Task: estimate the TASK result for BP (boron monophosphide) (Fm-3m, #225).
Answer: DOS within ~0.2 eV of EF 0.326 states/eV per atom and mean Fermi speed 12.59 10⁵ m/s